Computed values

Formula; Case; Functional; Remark; Result
Si-terminated NbSi2(10-12) with C at the transition state for inward diffusion; 1.0 C atoms per nm², between the lowest-energy surface and subsurface (depth ≤ 2.15 Å) sites; rev-vdW-DF2; -; "h_C above the clean-surface top atomic plane -0.40 angstrom; C–Si NN distance 1.76 angstrom; C–Nb NN distance 2.17 angstrom; atoms-in-molecules (AIM) charge of carbon -1.97 e"
Si-terminated PtSi(011) surface with one Si atom at 3.1 Å depth replaced by C; lattice parameters b < a < c, C moves off the lattice site on relaxation; rev-vdW-DF2; -; "h_C above the clean-surface top atomic plane -2.76 angstrom; displacement Δr of C from its nominal lattice site 0.81 angstrom; C–Pt NN distance 2.04 angstrom; atoms-in-molecules (AIM) charge of carbon -0.30 e; maximum displacement of the host atoms 0.57 angstrom"
Pd(111) with C at the transition state for inward diffusion; C at 1.7 at./nm², between its strongest binding sites 0 to 2.15 Å and 2.15 to 4.3 Å under the surface; rev-vdW-DF2; -; "h_C above the clean-surface top atomic plane -2.43 angstrom; C–Pd NN distance 1.83 angstrom; atoms-in-molecules (AIM) charge of carbon -0.18 e"
atomic C on the Al/Ni-terminated NiAl(110) surface; 1.4 C atoms/nm², most stable site; rev-vdW-DF2; -; "h_C above the clean-surface top atomic plane 0.30 angstrom; C–Ni NN distance 1.82 angstrom; C–Al NN distance 2.05 angstrom; atoms-in-molecules (AIM) charge of carbon -1.76 e"
interstitial C in the Ir(111) subsurface; 1.7 C atoms/nm², lowest-energy site within 2.15 Å below the surface; rev-vdW-DF2; -; "h_C above the clean-surface top atomic plane -0.86 angstrom; C–Ir NN distance 2.02 angstrom; atoms-in-molecules (AIM) charge of carbon -0.55 e"
single C-for-Ta substitution 3.3 Å under the terminating Si plane of TaSi2(10-12); C moves off-site on relaxation; rev-vdW-DF2; a host atom moved far off its site; "h_C above the clean-surface top atomic plane -3.31 angstrom; displacement Δr of C from its nominal lattice site 1.25 angstrom; C–Si NN distance 1.90 angstrom; atoms-in-molecules (AIM) charge of carbon -2.18 e; maximum displacement of the host atoms 1.34 angstrom"
interstitial C in the Ru(10-10) subsurface; 1.4 carbon atoms per nm², in the most stable of the sites lying 2.15 to 4.3 Å under the surface; rev-vdW-DF2; -; "h_C above the clean-surface top atomic plane -3.77 angstrom; C–Ru NN distance 1.99 angstrom; atoms-in-molecules (AIM) charge of carbon -0.78 e"
Co/Si-terminated CoSi(100) with one Co atom 0.1 Å below the surface replaced by C; C moves off-site on relaxation; rev-vdW-DF2; -; "h_C above the clean-surface top atomic plane -0.07 angstrom; displacement Δr of C from its nominal lattice site 2.03 angstrom; C–Si NN distance 1.77 angstrom; C–Co NN distance 1.94 angstrom; atoms-in-molecules (AIM) charge of carbon -1.83 e; maximum displacement of the host atoms 0.67 angstrom"
one C dopant at a first-layer Ta lattice site of the Ta(110) slab; C moves off-site on relaxation; rev-vdW-DF2; -; "h_C above the clean-surface top atomic plane -0.78 angstrom; displacement Δr of C from its nominal lattice site 1.27 angstrom; C–Ta NN distance 2.12 angstrom; atoms-in-molecules (AIM) charge of carbon -1.60 e; maximum displacement of the host atoms 0.26 angstrom"
saddle-point configuration for an inward C hop at the (Co,Si)-terminated CoSi2(110) surface; 1.2 C atoms per nm², between the lowest-energy surface and subsurface (depth ≤ 2.15 Å) sites; rev-vdW-DF2; -; "h_C above the clean-surface top atomic plane -0.14 angstrom; C–Si NN distance 1.84 angstrom; C–Co NN distance 1.87 angstrom; atoms-in-molecules (AIM) charge of carbon -1.51 e"
C in place of one Ti atom 0.2 Å below the Si/Ti-terminated Ti5Si3(0001) surface; C relaxes off the site; rev-vdW-DF2; -; "h_C above the clean-surface top atomic plane -1.41 angstrom; displacement Δr of C from its nominal lattice site 2.26 angstrom; C–Ti NN distance 2.05 angstrom; atoms-in-molecules (AIM) charge of carbon -1.65 e; maximum displacement of the host atoms 0.39 angstrom"
subsurface interstitial C under the Si-terminated Mo3Si(110) surface; 1.5 C atoms/nm², most stable site up to 2.15 Å deep; rev-vdW-DF2; -; "h_C above the clean-surface top atomic plane -0.48 angstrom; C–Si NN distance 1.79 angstrom; C–Mo NN distance 1.99 angstrom; atoms-in-molecules (AIM) charge of carbon -1.65 e"
Ni/Si-terminated NiSi(010) with one Si atom 5.0 Å below the surface replaced by C; cell edges b₀ < a₀ < c₀; rev-vdW-DF2; -; "h_C above the clean-surface top atomic plane -5.06 angstrom; displacement Δr of C from its nominal lattice site 0.17 angstrom; C–Ni NN distance 1.99 angstrom; atoms-in-molecules (AIM) charge of carbon -0.69 e; maximum displacement of the host atoms 0.41 angstrom"
Al/Sc-terminated (111) face of Al3Sc with one carbon atom substituted at a top-layer aluminum site; C moves off-site on relaxation; rev-vdW-DF2; run without spin, though it may be magnetic; "h_C above the clean-surface top atomic plane -1.34 angstrom; displacement Δr of C from its nominal lattice site 2.22 angstrom; C–Al NN distance 2.01 angstrom; C–Sc NN distance 2.10 angstrom; atoms-in-molecules (AIM) charge of carbon -2.63 e; maximum displacement of the host atoms 0.21 angstrom"
C in place of one Al atom 2.8 Å below the Al-terminated RuAl(100) surface; C relaxes off the site; rev-vdW-DF2; -; "h_C above the clean-surface top atomic plane -3.94 angstrom; displacement Δr of C from its nominal lattice site 1.13 angstrom; C–Ru NN distance 2.03 angstrom; C–Al NN distance 2.08 angstrom; atoms-in-molecules (AIM) charge of carbon -0.88 e; maximum displacement of the host atoms 0.23 angstrom"
C in place of one Al atom 4.1 Å below the Al/Co-terminated CoAl(110) surface; C relaxes off the site; rev-vdW-DF2; -; "h_C above the clean-surface top atomic plane -3.43 angstrom; displacement Δr of C from its nominal lattice site 1.03 angstrom; C–Co NN distance 1.86 angstrom; C–Al NN distance 2.09 angstrom; atoms-in-molecules (AIM) charge of carbon -0.94 e; maximum displacement of the host atoms 0.28 angstrom"
substitutional C at a lattice site 4.0 Å below the stepped Mo(321) surface; C moves off-site on relaxation; rev-vdW-DF2; -; "h_C above the clean-surface top atomic plane -2.90 angstrom; displacement Δr of C from its nominal lattice site 1.42 angstrom; C–Mo NN distance 2.10 angstrom; atoms-in-molecules (AIM) charge of carbon -1.19 e; maximum displacement of the host atoms 0.35 angstrom"
Si-terminated NiSi2(111) surface with one Si atom at 1.4 Å depth replaced by C; C moves off-site on relaxation; rev-vdW-DF2; metastable, as a structure with a displaced host atom lies lower; "h_C above the clean-surface top atomic plane 0.61 angstrom; displacement Δr of C from its nominal lattice site 2.35 angstrom; C–Si NN distance 1.82 angstrom; C–Ni NN distance 1.89 angstrom; atoms-in-molecules (AIM) charge of carbon -1.69 e; maximum displacement of the host atoms 0.27 angstrom"
Sc-terminated ScSi(010) surface with one Sc atom at 4.8 Å depth replaced by C; axes c < a < b, C relaxes off the site; rev-vdW-DF2; "run without spin, though it may be magnetic; metastable, as the impurity lies lower away from the site"; "h_C above the clean-surface top atomic plane -4.21 angstrom; displacement Δr of C from its nominal lattice site 2.02 angstrom; C–Si NN distance 2.00 angstrom; C–Sc NN distance 2.19 angstrom; atoms-in-molecules (AIM) charge of carbon -1.94 e; maximum displacement of the host atoms 0.23 angstrom"
single C-for-Zr substitution 4.3 Å under the terminating Si plane of ZrSi2(021); axes c < a < b, C relaxes off the site; rev-vdW-DF2; -; "h_C above the clean-surface top atomic plane -2.90 angstrom; displacement Δr of C from its nominal lattice site 1.77 angstrom; C–Si NN distance 1.85 angstrom; C–Zr NN distance 2.20 angstrom; atoms-in-molecules (AIM) charge of carbon -2.30 e; maximum displacement of the host atoms 0.34 angstrom"
interstitial C in the Nb(110) subsurface; 1.6 carbon atoms per nm², in the most stable of the sites lying 2.15 to 4.3 Å under the surface; rev-vdW-DF2; -; "h_C above the clean-surface top atomic plane -3.35 angstrom; C–Nb NN distance 2.06 angstrom; atoms-in-molecules (AIM) charge of carbon -1.70 e"
single C-for-Ti substitution 1.3 Å under the terminating Al plane of Al3Ti(110); C moves off-site on relaxation; rev-vdW-DF2; metastable, as a structure with a displaced host atom lies lower; "h_C above the clean-surface top atomic plane -2.49 angstrom; displacement Δr of C from its nominal lattice site 1.85 angstrom; C–Al NN distance 2.01 angstrom; C–Ti NN distance 2.03 angstrom; atoms-in-molecules (AIM) charge of carbon -2.63 e; maximum displacement of the host atoms 0.36 angstrom"
C in place of one N atom in the top plane of the TiN(100) surface; -; rev-vdW-DF2; run without spin, though it may be magnetic; "h_C above the clean-surface top atomic plane 0.05 angstrom; displacement Δr of C from its nominal lattice site 0.05 angstrom; C–Ti NN distance 2.12 angstrom; atoms-in-molecules (AIM) charge of carbon -1.71 e; maximum displacement of the host atoms 0.02 angstrom"
one C dopant at a first-layer W lattice site of the W(110) slab; C moves off-site on relaxation; rev-vdW-DF2; -; "h_C above the clean-surface top atomic plane 0.25 angstrom; displacement Δr of C from its nominal lattice site 1.33 angstrom; C–W NN distance 2.11 angstrom; atoms-in-molecules (AIM) charge of carbon -1.22 e; maximum displacement of the host atoms 0.23 angstrom"